Relaxed structures from a DFT study of Li on Ge's site in Ge4Se3S (P-1)

They can include metastable forms and reference structures, such as a clean host or a free molecule. Learned potentials proposed many of the starting structures, and made any amorphous part.

A periodic cell (Ge31LiS8Se24, charge -1), relaxed in r2SCAN+rVV10:
64
Lattice="-11.7588 0.0165 -0.0215 3.5389 -2.9523 -10.8487 -3.7098 -11.5476 0.0072" pbc="T T T"
Ge -5.875 -13.479 -9.498
Ge -9.352 -10.509 -9.464
Ge -1.065 -7.694 -9.502
Ge -6.985 -7.579 -9.536
Ge 1.3 -4.742 -9.459
Li -11.797 -13.394 -9.419
Ge -3.396 -10.625 -9.427
Ge -4.557 -4.779 -9.413
Se -2.532 -13.814 -9.296
Se -0.047 -10.89 -9.289
Se -8.421 -13.809 -9.192
Se -5.929 -10.942 -9.23
Se -3.565 -8.082 -9.223
Se -9.462 -7.968 -9.225
Se -1.21 -5.155 -9.215
Se -7.071 -5.06 -9.163
S -2.937 -10.967 -7.075
S -8.874 -10.904 -7.076
S -9.998 -5.078 -7.072
Se -6.515 -8.002 -7.043
Se -0.643 -7.994 -7.008
S -4.09 -5.174 -7.047
Se -7.617 -2.202 -6.967
Se -1.737 -2.241 -7.008
Ge -12.287 -10.562 -6.862
Ge -2.88 -13.406 -6.843
Ge -6.489 -10.549 -6.763
Ge -8.852 -13.325 -6.684
Ge -4.003 -7.592 -6.735
Ge -9.902 -7.485 -6.731
Ge -1.701 -4.782 -6.733
Ge -7.611 -4.687 -6.648
Ge -8.945 -1.185 -4.288
Ge -10.21 -9.727 -4.158
Ge -2.036 -6.936 -4.151
Ge 0.439 -3.966 -4.157
Ge -3.125 -1.153 -4.162
Ge -4.348 -9.738 -4.131
Ge -7.907 -6.931 -4.145
Ge -5.449 -3.967 -4.137
Se -11.281 -6.491 -3.852
Se -10.165 -12.262 -3.828
Se -4.306 -12.284 -3.839
S -7.833 -9.343 -3.778
S -1.963 -9.348 -3.788
Se -5.398 -6.502 -3.813
S -8.937 -3.59 -3.821
S -3.066 -3.565 -3.795
Se -10.769 -9.349 -1.662
Se -11.851 -3.561 -1.667
Se -9.413 -0.686 -1.72
Se -4.864 -9.371 -1.639
Se -8.35 -6.439 -1.638
Se -2.453 -6.45 -1.643
Se -5.991 -3.575 -1.647
Se -3.552 -0.688 -1.641
Ge -13.276 -9.709 -1.448
Ge -7.379 -9.71 -1.387
Ge -8.508 -3.903 -1.435
Ge -2.613 -3.917 -1.414
Ge -0.152 -1.056 -1.365
Ge -4.94 -6.851 -1.286
Ge -10.844 -6.82 -1.337
Ge -6.059 -1.048 -1.322

A periodic cell (Ge31LiS8Se24, charge -1), relaxed in r2SCAN+rVV10:
64
Lattice="-11.7588 0.0165 -0.0215 3.5389 -2.9523 -10.8487 -3.7098 -11.5476 0.0072" pbc="T T T"
Ge -11.793 -13.352 -9.631
Ge -5.888 -13.452 -9.522
Ge -9.363 -10.547 -9.51
Ge -6.959 -7.668 -9.501
Ge -1.007 -7.692 -9.405
Ge -4.509 -4.829 -9.424
Ge 1.353 -4.742 -9.434
Se -0.076 -10.9 -9.274
Ge -3.422 -10.635 -9.311
Se -8.384 -13.841 -9.242
Se -2.525 -13.764 -9.224
Se -5.98 -10.919 -9.244
Se -3.528 -8.071 -9.225
Se -9.454 -8.009 -9.227
Se -7.026 -5.142 -9.198
Se -1.156 -5.132 -9.232
S -8.9 -10.925 -7.116
S -4.047 -5.189 -7.06
S -9.95 -5.071 -7.084
Se -7.635 -2.133 -7.104
S -3.131 -10.934 -6.974
Se -6.497 -8.018 -7.012
Se -1.784 -2.239 -7.024
Li -0.776 -10.47 -6.87
Se -0.608 -7.949 -6.933
Ge -8.833 -13.315 -6.762
Ge -6.494 -10.574 -6.766
Ge -3.971 -7.613 -6.753
Ge -2.994 -13.278 -6.694
Ge -9.916 -7.495 -6.718
Ge -1.657 -4.789 -6.747
Ge -7.582 -4.664 -6.725
Ge -4.329 -9.775 -4.207
Ge -1.985 -6.975 -4.235
Ge -3.132 -1.181 -4.16
Ge -10.23 -9.68 -4.111
Ge -7.88 -6.909 -4.144
Ge -5.439 -3.984 -4.14
Ge 0.43 -3.958 -4.132
Ge -9.035 -1.116 -4.13
Se -4.324 -12.311 -3.828
Se -10.21 -12.245 -3.832
S -1.942 -9.386 -3.825
S -7.859 -9.327 -3.777
Se -11.241 -6.485 -3.845
Se -5.378 -6.505 -3.796
S -3.058 -3.585 -3.792
S -8.942 -3.513 -3.811
Se -4.852 -9.398 -1.684
Se -2.422 -6.483 -1.69
Se -11.848 -3.579 -1.652
Se -5.973 -3.577 -1.651
Se -3.556 -0.681 -1.653
Se -10.769 -9.324 -1.637
Se -8.335 -6.426 -1.637
Se -9.45 -0.666 -1.642
Ge -13.302 -9.664 -1.456
Ge -7.366 -9.699 -1.398
Ge -2.602 -3.966 -1.41
Ge -8.484 -3.906 -1.425
Ge -10.838 -6.789 -1.322
Ge -6.054 -1.054 -1.342
Ge -0.192 -1.066 -1.31
Ge -4.891 -6.887 -1.248

A periodic cell (Ge31LiS8Se24, charge +1), relaxed in r2SCAN+rVV10:
64
Lattice="-11.7588 0.0165 -0.0215 3.5389 -2.9523 -10.8487 -3.7098 -11.5476 0.0072" pbc="T T T"
Ge -11.777 -13.453 -9.659
Ge -9.358 -10.538 -9.598
Ge -7.114 -7.627 -9.637
Ge -5.779 -13.416 -9.486
Ge -1.271 -7.762 -9.533
Ge -4.474 -4.757 -9.489
Se -0.033 -10.995 -9.404
Ge -3.409 -10.423 -9.364
Ge 1.399 -4.856 -9.353
Se -3.817 -7.909 -9.338
Se -7.013 -5.108 -9.288
Se -8.296 -13.76 -9.247
Se -9.649 -7.989 -9.245
Se -5.874 -10.911 -9.06
Se -1.099 -5.274 -9.052
Se -2.495 -13.845 -9.03
S -8.96 -10.905 -7.152
Se -6.764 -7.926 -7.072
S -4.113 -5.089 -7.084
Se -7.544 -2.145 -7.134
S -2.649 -10.297 -7.001
Se -1.216 -8.556 -7.006
S -9.747 -5.2 -7.018
Se -1.717 -2.302 -6.959
Li -11.965 -11.001 -6.93
Ge -8.775 -13.292 -6.774
Ge -4.073 -7.499 -6.786
Ge -7.388 -4.68 -6.771
Ge -9.433 -7.567 -6.696
Ge -6.632 -10.457 -6.625
Ge -1.763 -4.826 -6.604
Ge 0.723 -2.063 -6.496
Ge -4.352 -9.704 -4.152
Ge -11.224 -3.971 -4.226
Ge -3.118 -1.143 -4.151
Ge -10.273 -9.685 -4.087
Ge -7.907 -6.91 -4.093
Ge -2.097 -6.944 -4.133
Ge -5.472 -3.961 -4.127
Ge -8.979 -1.11 -4.101
Se -11.314 -6.493 -3.961
Se -4.283 -12.254 -3.909
Se -10.166 -12.252 -3.815
S -7.886 -9.322 -3.774
Se -5.428 -6.496 -3.773
S -3.072 -3.569 -3.819
S -8.889 -3.532 -3.813
S -1.982 -9.332 -3.726
Se -11.864 -3.563 -1.786
Se -4.886 -9.401 -1.652
Se -8.389 -6.44 -1.65
Se -10.769 -9.311 -1.617
Se -2.466 -6.431 -1.644
Se -5.962 -3.561 -1.634
Se -9.421 -0.669 -1.642
Se -3.517 -0.684 -1.627
Ge -2.628 -3.9 -1.459
Ge -13.292 -9.673 -1.388
Ge -7.393 -9.707 -1.393
Ge -10.901 -6.778 -1.413
Ge -8.485 -3.9 -1.42
Ge -0.172 -1.058 -1.385
Ge -6.019 -1.037 -1.329
Ge -4.928 -6.895 -1.202

A periodic cell (Ge31LiS8Se24, charge -1), relaxed in r2SCAN+rVV10:
64
Lattice="-11.7588 0.0165 -0.0215 3.5389 -2.9523 -10.8487 -3.7098 -11.5476 0.0072" pbc="T T T"
Ge -6.979 -7.616 -9.558
Ge -11.734 -13.447 -9.514
Ge -5.913 -13.419 -9.545
Ge -9.303 -10.551 -9.452
Ge -3.455 -10.552 -9.47
Ge -1.096 -7.659 -9.539
Ge -4.581 -4.733 -9.508
Ge 1.358 -4.823 -9.444
Se -8.403 -13.759 -9.174
Se -2.486 -13.831 -9.226
Se -5.971 -10.895 -9.223
Se -0.066 -10.918 -9.212
Se -9.47 -8.016 -9.236
Se -3.591 -8.025 -9.236
Se -7.082 -5.103 -9.18
Se -1.168 -5.142 -9.227
S -8.867 -10.878 -7.064
S -3 -10.931 -7.105
S -9.988 -5.135 -7.072
S -4.082 -5.136 -7.101
Se -6.534 -7.962 -7.045
Se -0.661 -8.015 -7.025
Se -7.64 -2.176 -7.001
Se -1.723 -2.214 -7.037
Ge -2.934 -13.355 -6.751
Ge -6.48 -10.496 -6.723
Ge -0.607 -10.546 -6.744
Ge -9.9 -7.55 -6.719
Ge -4.02 -7.534 -6.728
Ge -1.707 -4.763 -6.736
Ge -7.612 -4.715 -6.658
Ge -8.832 -13.283 -6.639
Ge -10.193 -9.774 -4.162
Ge -11.283 -4.007 -4.175
Ge -6.803 -12.656 -4.121
Ge -4.332 -9.754 -4.102
Ge -2.04 -6.989 -4.128
Ge -7.948 -6.907 -4.12
Ge -5.469 -3.905 -4.119
Li -8.895 -1.281 -4.011
Se -10.134 -12.254 -3.932
Se -5.427 -6.465 -3.863
S -8.953 -3.694 -3.899
Se -4.247 -12.273 -3.792
S -7.815 -9.325 -3.807
Se -11.299 -6.553 -3.843
S -3.076 -3.53 -3.809
S -1.963 -9.386 -3.739
Se -11.844 -3.588 -1.667
Se -6.016 -3.55 -1.658
Se -10.745 -9.398 -1.65
Se -4.885 -9.319 -1.634
Se -8.349 -6.476 -1.622
Se -2.488 -6.432 -1.648
Ge -8.565 -3.908 -1.564
Se -9.431 -0.679 -1.599
Se -3.532 -0.673 -1.641
Ge -6.071 -1 -1.468
Ge -13.259 -9.751 -1.358
Ge -7.4 -9.681 -1.437
Ge -4.985 -6.789 -1.366
Ge -2.604 -3.896 -1.448
Ge -10.843 -6.882 -1.343
Ge -0.116 -1.075 -1.27

A periodic cell (Ge71LiS18Se54, charge -1), relaxed in r2SCAN+rVV10:
144
Lattice="7.2487 8.5952 -10.8559 7.1351 8.7137 10.8612 10.3895 -8.62 10.8881" pbc="T T T"
S 5.5 6.414 -7.069
Ge 10.322 9.772 -6.764
Ge 7.88 6.833 -6.732
Ge 7.551 4.644 -4.134
Ge 10.015 7.613 -4.127
Se 10.079 5.058 -3.854
S 12.402 7.991 -3.795
Se 4.693 2.191 -1.649
Se 10.573 2.182 -1.636
Se 7.115 5.096 -1.642
Se 12.996 5.083 -1.619
Se 9.486 7.956 -1.635
Se 11.915 10.861 -1.631
Ge 8.05 1.838 -1.436
Ge 13.937 1.846 -1.405
Ge 2.166 1.865 -1.44
Ge 4.601 4.725 -1.356
Ge 6.958 7.635 -1.44
Ge 12.845 7.624 -1.422
Ge 11.761 13.406 -1.435
Ge 10.485 4.717 -1.347
Ge 9.408 10.491 -1.34
Ge 6.043 1.079 1.34
Ge 17.791 1.119 1.304
Ge 11.903 1.065 1.357
Ge 8.492 3.915 1.445
Ge 10.874 6.824 1.369
Ge 15.656 12.624 1.363
Ge 16.781 6.814 1.476
Ge 13.318 9.686 1.453
Se 3.533 0.718 1.608
Se 9.392 0.689 1.626
Se 15.278 0.706 1.639
Se 5.961 3.608 1.628
Se 11.807 3.594 1.619
Se 17.725 3.59 1.637
Ge 14.381 3.86 1.565
Se 8.357 6.464 1.629
Se 10.784 9.363 1.641
Se 16.642 9.387 1.637
Se 13.146 12.235 1.633
Se 15.544 15.16 1.643
Se 14.256 6.431 1.66
S 4.122 -2.186 3.798
S 10.001 -2.219 3.807
Se 6.44 0.731 3.849
Se 18.195 0.762 3.828
S 3.026 3.587 3.764
S 8.915 3.56 3.807
Se 5.381 6.502 3.847
S 7.854 9.337 3.792
S 13.753 9.321 3.815
Se 10.182 12.273 3.844
Se 12.289 0.696 3.859
S 14.674 3.525 3.889
Se 11.281 6.478 3.864
Se 17.159 6.544 3.939
Se 16.055 12.278 3.856
Ge 6.504 -1.816 4.126
Ge 12.383 -1.832 4.138
Ge 8.967 1.139 4.122
Ge 14.816 1.181 4.141
Ge 5.407 3.945 4.115
Ge 11.326 3.915 4.11
Li 17.03 4.01 4.057
Ge 7.907 6.906 4.115
Ge 13.822 6.887 4.123
Ge 19.615 6.934 4.148
Ge 10.24 9.718 4.122
Ge 16.148 9.701 4.125
Ge 12.711 12.706 4.118
Ge 6.194 -3.954 6.748
Ge 12.064 -3.968 6.737
Ge 8.647 -1.01 6.745
Ge 14.519 -0.997 6.737
Ge 5.093 1.819 6.728
Ge 10.974 1.794 6.739
Ge 13.471 4.744 6.698
Ge 7.567 4.779 6.725
Ge 9.896 7.585 6.728
Ge 15.814 7.55 6.682
Ge 18.256 10.546 6.739
Ge 12.367 10.554 6.725
Ge 16.847 1.802 6.773
Ge 19.334 4.779 6.765
Se 8.713 -3.552 7.044
Se 14.591 -3.553 7.021
Se 7.623 2.227 7.005
Se 13.502 2.198 7.034
Se 19.387 2.211 7.05
S 15.861 5.126 7.047
Se 12.42 8.003 7.008
Se 18.326 7.994 7.035
S 11.034 -0.625 7.077
S 16.912 -0.606 7.068
S 21.706 5.148 7.078
S 9.951 5.159 7.058
S 14.751 10.938 7.054
S 20.637 10.93 7.08
Se 9.213 -6.44 9.225
Se 11.649 -3.53 9.232
Se 14 -0.661 9.239
Se 8.118 -0.647 9.23
Se 10.537 2.252 9.231
Se 7.035 5.133 9.213
Se 12.925 5.118 9.205
Se 18.798 5.118 9.243
Se 9.459 8.035 9.22
Se 15.349 8.015 9.204
Se 21.226 8.016 9.245
Se 16.418 2.243 9.252
Ge 10.399 4.796 9.428
Ge 16.262 4.796 9.423
Ge 11.474 -0.993 9.452
Ge 8.026 1.888 9.513
Ge 13.904 1.869 9.541
Ge 6.948 7.673 9.505
Ge 12.846 7.65 9.505
Ge 18.718 7.656 9.542
Ge 9.149 -3.912 9.579
Ge 15.34 -1.779 12.239
Ge 14.272 4.014 12.216
Ge 20.165 3.996 12.232
Ge 12.938 -4.673 12.259
Ge 11.913 1.117 12.304
Ge 17.807 1.079 12.313
Ge 10.816 6.891 12.286
Ge 16.701 6.864 12.298
Ge 22.59 6.888 12.313
Se 12.834 -2.118 12.506
Se 15.28 0.761 12.513
Se 17.654 3.624 12.506
Se 11.765 3.665 12.489
Se 14.179 6.543 12.496
Se 20.064 6.528 12.514
S 12.361 0.779 14.671
Se 14.686 3.672 14.721
Ge 14.734 1.121 14.997
Ge 11.322 4.102 14.983
Ge 17.209 4.076 14.997
Ge 14.403 -1.016 17.595
Ge 16.875 1.938 17.596
Se 16.934 -0.615 17.88
S 19.258 2.322 17.934

A periodic cell (Ge31LiS8Se24, charge -1), relaxed in HSE06:
64
Lattice="-11.7588 0.0165 -0.0215 3.5389 -2.9523 -10.8487 -3.7098 -11.5476 0.0072" pbc="T T T"
Ge -11.788 -13.35 -9.62
Ge -5.893 -13.436 -9.512
Ge -9.366 -10.547 -9.506
Ge -6.961 -7.657 -9.498
Ge -1.012 -7.679 -9.398
Ge -4.515 -4.818 -9.425
Ge 1.349 -4.741 -9.432
Se -0.078 -10.897 -9.28
Ge -3.429 -10.629 -9.312
Se -8.385 -13.832 -9.24
Se -2.522 -13.764 -9.225
Se -5.984 -10.905 -9.244
Se -3.525 -8.068 -9.213
Se -9.453 -8.008 -9.226
Se -7.03 -5.129 -9.205
Se -1.161 -5.12 -9.233
S -8.885 -10.925 -7.126
S -4.048 -5.191 -7.073
S -9.954 -5.083 -7.095
Se -7.642 -2.146 -7.106
S -3.134 -10.942 -6.983
Se -6.503 -8.013 -7.016
Se -1.792 -2.238 -7.026
Li -0.793 -10.453 -6.888
Se -0.62 -7.934 -6.929
Ge -8.845 -13.308 -6.764
Ge -6.492 -10.565 -6.771
Ge -3.98 -7.605 -6.751
Ge -1.667 -4.783 -6.755
Ge -2.997 -13.278 -6.709
Ge -9.927 -7.499 -6.727
Ge -7.595 -4.673 -6.738
Ge -4.325 -9.777 -4.19
Ge -1.976 -6.974 -4.217
Ge -3.121 -1.184 -4.157
Ge -10.212 -9.684 -4.094
Ge -7.876 -6.914 -4.142
Ge -5.431 -3.989 -4.132
Ge 0.435 -3.961 -4.127
Ge -9.02 -1.137 -4.119
Se -4.312 -12.312 -3.828
Se -10.197 -12.248 -3.825
S -1.946 -9.38 -3.81
S -7.849 -9.321 -3.772
Se -11.231 -6.486 -3.846
Se -5.37 -6.51 -3.797
S -3.058 -3.581 -3.778
S -8.943 -3.526 -3.805
Se -4.853 -9.404 -1.68
Se -2.425 -6.487 -1.684
Se -11.842 -3.587 -1.655
Se -5.968 -3.578 -1.654
Se -3.557 -0.687 -1.656
Se -10.771 -9.339 -1.633
Se -8.341 -6.429 -1.646
Se -9.45 -0.665 -1.643
Ge -13.299 -9.67 -1.453
Ge -7.369 -9.706 -1.403
Ge -2.596 -3.97 -1.409
Ge -8.478 -3.908 -1.428
Ge -4.895 -6.888 -1.264
Ge -10.837 -6.804 -1.332
Ge -6.051 -1.058 -1.342
Ge -0.187 -1.074 -1.321

A periodic cell (Ge31LiS8Se24, net moment 1 μB), relaxed in HSE06:
64
Lattice="-11.7588 0.0165 -0.0215 3.5389 -2.9523 -10.8487 -3.7098 -11.5476 0.0072" pbc="T T T"
Ge -11.817 -13.342 -9.603
Ge -5.914 -13.441 -9.532
Ge -9.377 -10.549 -9.492
Ge -6.983 -7.655 -9.493
Ge -1.026 -7.672 -9.399
Ge -4.537 -4.83 -9.436
Ge 1.333 -4.738 -9.43
Se -8.411 -13.839 -9.259
Se -5.997 -10.905 -9.282
Se -0.086 -10.895 -9.256
Ge -3.439 -10.632 -9.317
Se -3.54 -8.07 -9.262
Se -1.174 -5.12 -9.27
Se -2.546 -13.762 -9.246
Se -9.48 -8.014 -9.219
Se -7.055 -5.128 -9.2
S -8.897 -10.919 -7.122
S -4.053 -5.19 -7.081
S -9.975 -5.067 -7.096
Se -7.66 -2.151 -7.102
S -3.169 -10.924 -6.987
Se -6.513 -8.032 -7.016
Se -1.812 -2.238 -7.04
Li -0.828 -10.445 -6.853
Se -0.643 -7.923 -6.935
Ge -8.854 -13.306 -6.786
Ge -6.491 -10.587 -6.801
Ge -3.988 -7.61 -6.789
Ge -1.672 -4.794 -6.774
Ge -3.026 -13.269 -6.712
Ge -9.945 -7.484 -6.719
Ge -7.609 -4.678 -6.724
Ge -4.313 -9.772 -4.199
Ge -1.971 -6.985 -4.209
Ge -3.107 -1.198 -4.164
Ge -10.211 -9.675 -4.093
Ge -7.863 -6.923 -4.13
Ge -5.42 -3.986 -4.148
Ge -11.322 -3.939 -4.144
Ge -9.018 -1.134 -4.105
Se -11.226 -6.49 -3.856
Se -4.292 -12.313 -3.841
Se -10.193 -12.241 -3.849
S -1.931 -9.396 -3.815
S -7.842 -9.335 -3.785
Se -5.353 -6.512 -3.824
S -3.041 -3.6 -3.795
S -8.941 -3.53 -3.811
Se -4.837 -9.407 -1.683
Se -2.415 -6.482 -1.676
Se -5.954 -3.588 -1.664
Se -3.543 -0.685 -1.672
Se -10.759 -9.348 -1.624
Se -8.327 -6.437 -1.638
Se -11.835 -3.592 -1.639
Se -9.444 -0.674 -1.626
Ge -13.292 -9.671 -1.456
Ge -7.354 -9.702 -1.417
Ge -2.592 -3.964 -1.424
Ge -8.465 -3.911 -1.438
Ge -6.04 -1.063 -1.373
Ge -4.891 -6.888 -1.293
Ge -10.828 -6.811 -1.343
Ge -0.182 -1.078 -1.335

A periodic cell (Ge31LiS8Se24, charge +1), relaxed in HSE06:
64
Lattice="-11.7588 0.0165 -0.0215 3.5389 -2.9523 -10.8487 -3.7098 -11.5476 0.0072" pbc="T T T"
Ge -11.773 -13.442 -9.647
Ge -9.36 -10.541 -9.594
Ge -7.117 -7.607 -9.624
Ge -5.783 -13.406 -9.477
Ge -1.277 -7.757 -9.522
Ge -4.483 -4.754 -9.491
Se -0.033 -10.984 -9.414
Ge -3.407 -10.402 -9.352
Ge 1.399 -4.846 -9.358
Se -9.644 -7.986 -9.251
Se -3.823 -7.899 -9.335
Se -7.016 -5.088 -9.284
Se -8.299 -13.76 -9.243
Se -5.873 -10.899 -9.058
Se -1.101 -5.265 -9.055
Se -2.494 -13.84 -9.026
S -8.954 -10.907 -7.162
Se -6.765 -7.919 -7.076
S -4.118 -5.098 -7.096
Se -7.558 -2.15 -7.135
S -2.653 -10.288 -7.002
Se -1.243 -8.553 -7.01
S -9.742 -5.202 -7.031
Se -1.73 -2.307 -6.957
Li -11.979 -10.994 -6.948
Ge -8.791 -13.288 -6.774
Ge -4.085 -7.494 -6.788
Ge -7.395 -4.682 -6.772
Ge -9.425 -7.564 -6.713
Ge -6.638 -10.448 -6.638
Ge -1.772 -4.826 -6.621
Ge 0.713 -2.066 -6.505
Ge -11.221 -3.974 -4.212
Ge -10.25 -9.694 -4.069
Ge -4.342 -9.712 -4.135
Ge -2.085 -6.951 -4.123
Ge -7.893 -6.916 -4.093
Ge -5.461 -3.965 -4.116
Ge -3.112 -1.153 -4.146
Ge -8.967 -1.122 -4.087
Se -11.305 -6.489 -3.954
Se -4.277 -12.264 -3.907
Se -10.157 -12.259 -3.81
S -7.874 -9.317 -3.777
Se -5.412 -6.502 -3.783
S -3.069 -3.569 -3.81
S -8.89 -3.536 -3.808
S -1.979 -9.329 -3.707
Se -11.859 -3.569 -1.788
Se -8.392 -6.436 -1.659
Se -4.884 -9.408 -1.646
Se -10.772 -9.322 -1.614
Se -2.475 -6.441 -1.643
Se -5.964 -3.568 -1.633
Se -9.422 -0.669 -1.633
Se -3.518 -0.692 -1.634
Ge -2.622 -3.909 -1.463
Ge -13.29 -9.678 -1.38
Ge -7.394 -9.714 -1.407
Ge -10.898 -6.789 -1.418
Ge -8.486 -3.9 -1.424
Ge -0.167 -1.066 -1.394
Ge -6.018 -1.046 -1.33
Ge -4.938 -6.898 -1.233

A periodic cell (Ge31LiS8Se24, charge -1), relaxed in DD-RSH-CAM:
64
Lattice="-11.7588 0.0165 -0.0215 3.5389 -2.9523 -10.8487 -3.7098 -11.5476 0.0072" pbc="T T T"
Ge -11.791 -13.349 -9.632
Ge -5.893 -13.438 -9.521
Ge -9.365 -10.548 -9.51
Ge -6.962 -7.657 -9.508
Ge -1.014 -7.681 -9.407
Ge -4.512 -4.821 -9.429
Ge 1.351 -4.744 -9.436
Se -0.083 -10.893 -9.279
Ge -3.426 -10.63 -9.313
Se -8.387 -13.833 -9.238
Se -2.525 -13.764 -9.224
Se -5.983 -10.903 -9.245
Se -3.53 -8.067 -9.215
Se -9.457 -8.007 -9.224
Se -7.031 -5.127 -9.204
Se -1.162 -5.12 -9.235
S -8.886 -10.922 -7.123
S -4.049 -5.19 -7.068
S -9.956 -5.083 -7.091
Se -7.645 -2.141 -7.108
S -3.131 -10.935 -6.979
Se -6.506 -8.01 -7.016
Se -1.793 -2.236 -7.025
Li -0.792 -10.457 -6.881
Se -0.625 -7.94 -6.929
Ge -8.844 -13.306 -6.753
Ge -6.492 -10.565 -6.762
Ge -2.995 -13.273 -6.697
Ge -3.98 -7.604 -6.742
Ge -9.928 -7.5 -6.714
Ge -1.666 -4.785 -6.746
Ge -7.596 -4.672 -6.728
Ge -4.323 -9.777 -4.201
Ge -1.975 -6.978 -4.231
Ge -7.876 -6.916 -4.153
Ge -3.122 -1.186 -4.168
Ge -10.211 -9.681 -4.101
Ge -5.431 -3.989 -4.141
Ge 0.435 -3.96 -4.136
Ge -9.022 -1.137 -4.128
Se -4.31 -12.315 -3.828
Se -10.195 -12.249 -3.827
S -1.944 -9.383 -3.815
S -7.848 -9.323 -3.776
Se -11.228 -6.488 -3.847
Se -5.368 -6.513 -3.797
S -3.056 -3.582 -3.783
S -8.942 -3.526 -3.811
Se -4.851 -9.405 -1.681
Se -2.421 -6.487 -1.686
Se -11.84 -3.588 -1.653
Se -5.967 -3.58 -1.653
Se -3.554 -0.687 -1.657
Se -10.77 -9.34 -1.631
Se -8.338 -6.428 -1.647
Se -9.448 -0.666 -1.642
Ge -13.302 -9.667 -1.45
Ge -7.371 -9.703 -1.399
Ge -2.598 -3.968 -1.405
Ge -8.481 -3.904 -1.425
Ge -4.893 -6.888 -1.252
Ge -10.836 -6.803 -1.321
Ge -6.051 -1.057 -1.333
Ge -0.187 -1.073 -1.309

A periodic cell (Ge31LiS8Se24, net moment 1 μB), relaxed in DD-RSH-CAM:
64
Lattice="-11.7588 0.0165 -0.0215 3.5389 -2.9523 -10.8487 -3.7098 -11.5476 0.0072" pbc="T T T"
Ge -11.818 -13.343 -9.614
Ge -5.915 -13.443 -9.539
Ge -9.377 -10.55 -9.494
Ge -6.983 -7.657 -9.501
Ge -1.026 -7.676 -9.406
Ge -4.534 -4.833 -9.437
Ge 1.335 -4.74 -9.433
Se -8.413 -13.839 -9.259
Se -5.996 -10.904 -9.283
Se -0.091 -10.893 -9.258
Ge -3.436 -10.632 -9.317
Se -3.544 -8.067 -9.263
Se -1.177 -5.122 -9.271
Se -2.551 -13.759 -9.246
Se -9.483 -8.012 -9.222
Se -7.055 -5.128 -9.202
S -8.897 -10.918 -7.118
S -4.054 -5.189 -7.076
S -9.977 -5.067 -7.091
Se -7.662 -2.147 -7.102
S -3.167 -10.919 -6.981
Se -6.516 -8.028 -7.014
Se -1.815 -2.236 -7.037
Se -0.649 -7.926 -6.932
Ge -8.853 -13.305 -6.776
Ge -6.489 -10.587 -6.792
Li -0.826 -10.448 -6.848
Ge -3.988 -7.61 -6.78
Ge -1.672 -4.796 -6.766
Ge -3.025 -13.266 -6.703
Ge -9.946 -7.485 -6.712
Ge -7.609 -4.677 -6.716
Ge -4.312 -9.773 -4.209
Ge -1.971 -6.986 -4.222
Ge -5.42 -3.987 -4.156
Ge -3.109 -1.198 -4.175
Ge -10.21 -9.672 -4.099
Ge -7.864 -6.923 -4.14
Ge 0.437 -3.955 -4.13
Ge -9.022 -1.133 -4.113
Se -10.191 -12.244 -3.852
Se -11.222 -6.493 -3.859
Se -4.29 -12.318 -3.843
S -1.928 -9.398 -3.821
S -7.84 -9.336 -3.789
Se -5.35 -6.516 -3.823
S -3.04 -3.601 -3.799
S -8.939 -3.53 -3.817
Se -4.835 -9.407 -1.683
Se -2.411 -6.484 -1.677
Se -5.954 -3.586 -1.664
Se -3.539 -0.686 -1.67
Se -10.759 -9.348 -1.621
Se -8.325 -6.437 -1.637
Se -11.832 -3.592 -1.635
Se -9.441 -0.676 -1.624
Ge -13.295 -9.669 -1.455
Ge -7.356 -9.7 -1.413
Ge -2.593 -3.963 -1.422
Ge -8.468 -3.909 -1.435
Ge -6.039 -1.059 -1.366
Ge -4.89 -6.886 -1.28
Ge -10.828 -6.809 -1.334
Ge -0.183 -1.075 -1.325

A periodic cell (Ge31LiS8Se24, charge +1), relaxed in DD-RSH-CAM:
64
Lattice="-11.7588 0.0165 -0.0215 3.5389 -2.9523 -10.8487 -3.7098 -11.5476 0.0072" pbc="T T T"
Ge -11.777 -13.442 -9.659
Ge -9.36 -10.54 -9.599
Ge -7.118 -7.608 -9.634
Ge -5.782 -13.406 -9.485
Ge -1.275 -7.756 -9.535
Ge -4.481 -4.757 -9.495
Se -0.038 -10.982 -9.413
Ge -3.404 -10.406 -9.355
Ge 1.401 -4.849 -9.361
Se -9.649 -7.985 -9.251
Se -3.825 -7.899 -9.337
Se -7.018 -5.087 -9.287
Se -8.3 -13.759 -9.243
Se -5.873 -10.898 -9.056
Se -1.102 -5.263 -9.055
Se -2.496 -13.839 -9.026
S -8.956 -10.905 -7.159
Se -6.765 -7.916 -7.075
S -4.12 -5.098 -7.092
Se -7.562 -2.147 -7.137
S -2.649 -10.289 -6.999
Se -1.239 -8.557 -7.013
S -9.745 -5.201 -7.026
Se -1.733 -2.302 -6.956
Li -11.977 -10.999 -6.941
Ge -8.792 -13.286 -6.765
Ge -4.08 -7.496 -6.778
Ge -7.397 -4.683 -6.764
Ge -9.43 -7.564 -6.698
Ge -6.638 -10.448 -6.626
Ge -1.775 -4.822 -6.612
Ge 0.714 -2.054 -6.492
Ge -11.216 -3.976 -4.223
Ge -3.113 -1.154 -4.16
Ge -10.252 -9.692 -4.077
Ge -4.342 -9.711 -4.145
Ge -2.086 -6.952 -4.135
Ge -7.893 -6.919 -4.102
Ge -5.461 -3.965 -4.126
Ge -8.968 -1.124 -4.095
Se -11.304 -6.492 -3.958
Se -4.274 -12.266 -3.907
Se -10.153 -12.262 -3.812
S -7.874 -9.319 -3.781
Se -5.41 -6.505 -3.78
S -3.068 -3.571 -3.814
S -8.886 -3.539 -3.81
S -1.978 -9.331 -3.712
Se -11.859 -3.572 -1.791
Se -8.393 -6.438 -1.662
Se -4.883 -9.41 -1.646
Se -10.769 -9.324 -1.611
Se -2.474 -6.439 -1.645
Se -5.961 -3.568 -1.634
Se -9.418 -0.668 -1.632
Se -3.514 -0.693 -1.635
Ge -2.626 -3.906 -1.458
Ge -13.292 -9.674 -1.376
Ge -7.397 -9.712 -1.401
Ge -10.901 -6.788 -1.408
Ge -8.487 -3.898 -1.418
Ge -0.166 -1.065 -1.381
Ge -6.016 -1.044 -1.321
Ge -4.937 -6.898 -1.215
